First-principles data

α-cristobalite SiO2 (101) with silanol number αOH = 4.9 nm⁻² (single silanols), surface O atom (bonded to Si, and to Sc of the adsorbate; 0.4 Å below the adsorbate-free surface's top heavy atom) beside the adsorbed product of the step O-Sc(C5H5)2* + O3 → O-Sc(C5H5)(C5H5O3)* (earlier: ScCp3 binds at O-H and loses Cp as CpH), coverage = 0.61/nm2
functional: r2SCAN ΔSCF on r2SCAN+rVV10 geometries
remark: its lab check passed, but had no case like this; the product may have lower forms
EB(O 1s) (adsorbate-free surface E_vac = 0, calibrated to one experimental line): 536.01 eV
O 1s relative binding energy (substrate line set to zero): -1.96 eV
initial-state part of BE(O 1s) − BE(substrate O 1s): -1.23 eV
final-state term of ΔEB(O 1s) relative to the substrate peak: -0.73 eV

hydroxylated monoclinic HfO2(-111) surface (2.3 terminal OH/nm², 2.3 bridging OH/nm²), O atom (in C8H20N2OTa; bonded to H and Ta, and to Hf of the surface) of the adsorbed product of the step O-Ta(NtBu)(NEt2)2* + H2O → O-Ta(NtBu)(NEt2)(OH)* + HNEt2 (earlier: Ta(NtBu)(NEt2)3 binds at O-H and loses NEt2 as HNEt2), coverage = 0.76/nm2
functional: r2SCAN ΔSCF on r2SCAN+rVV10 geometries
remark: its lab check passed, but had no case like this; the product may have lower forms
EB(O 1s) (adsorbate-free surface E_vac = 0, calibrated to one experimental line): 537.18 eV
O 1s relative binding energy (substrate line set to zero): 1.98 eV
initial-state part of BE(O 1s) − BE(substrate O 1s): 1.01 eV
final-state term of ΔEB(O 1s) relative to the substrate peak: 0.97 eV